Calculated properties

## bare W(110), tetrakis(dimethylamido)hafnium adsorbed on a full inhibitor layer of 2,2,6,6-tetramethyl-3,5-heptanedione (enol) (bound by Hthd → C11H19O2* + ½ H2; 1.3 per nm²), 1.48 nm² cell
r²SCAN+rVV10 results
shortest hafnium–hydrogen distance, from the molecule to an inhibitor: 2.81 angstrom
Δz of the precursor's Hf from the undisturbed layer's top heavy atom, positive above it: 1.7 angstrom
Q_Bader(adsorbate): -0.01 e